DFT results

compound  space group  case  method  remark  result
molybdenum diboride  P63/mmc, hexagonal  -  PET-OMAD-S (machine-learned potential)  -  elastic constant C44 216.7 GPa
CdHg2  I4/mmm, tetragonal  -  PBE+D4  -  density of states within about 0.2 eV of the Fermi level 0.306 states/eV per atom
ordered In0.2Sc0.8N  I4/m, tetragonal  -  DFT (LDA)  -  theoretical smallest direct gap 1.405 eV
ordered Hf0.5Zr0.5C  P4/mmm, tetragonal  -  DFT (r2SCAN)  without LO-TO splitting  highest zone-center phonon frequency 567 cm-1
TaBiPb2O6  Pmm2, orthorhombic  -  rVV10  -  theoretical smallest direct gap 1.526 eV
In3Ag5Cu2  Pm, monoclinic  under 1.5 GPa pressure  PET-MAD-S 1.6 (machine-learned potential)  -  volume 18.1 Å³/atom
CoRh  R-3m, rhombohedral  (0001) in-plane biaxial strain of +1.5%  CHGNet 0.3.0 (machine-learned potential)  -  energy relative to the unstrained cell 5.944 meV/atom; mean in-plane stress, positive in tension 4.556 GPa
BiSbS3  C2, monoclinic  (100) in-plane biaxial strain of +3.6%, no out-of-plane cell relaxation  hybrid DFT (HSE06)  -  theoretical band gap 1.92 eV
ZnSiS3  R3c  -  RPBE  -  hole mass (harmonic mean over directions) 0.674 m_e
manganese(II) selenide  R-3m, rhombohedral  -  BLYP  -  net magnetic moment 0.00 μB/atom
rock-salt LuS  Fm-3m  -  DFT (PBEsol)  -  theoretical band gap 0.00 eV
ordered Sn0.5Si2Ge1.5C  Cm, monoclinic  uniaxially strained by +2% along [001]  SevenNet-l3i5 (machine-learned potential)  -  volume 17.8 Å³/atom